InGaZnO₄ quenched into the amorphous state at 3 K ps⁻¹, O atom (bonded to 2 Ga and 2 Zn; 3.37 Å from the defect) at interstitial H (charge -1; as a hydroxyl; nearest metals Ga at 2.2 Å, In at 2.5 Å, Zn at 2.6 Å, Ga at 2.7 Å and Ga at 2.8 Å); HSE06 on r2SCAN geometries (remark: such values missed their lab check; a learned potential made the glass; it may ionize in a larger cell; metals trap two of the electrons, and in HSE06 such forms are almost never as stable as charge +1; includes a lasting rearrangement of the glass); electric quadrupole coupling constant C_Q of the O-17 nucleus: 4.52 MHz